Calculations on orthorhombic MgAlGaGeN4 (No. 46) with PET-OMAD-S (machine-learned potential) yield an energy relative to the composition-weighted average of MgGa2GeN4 and MgAl2GeN4 in their Amm2 forms of -0.531 meV per atom.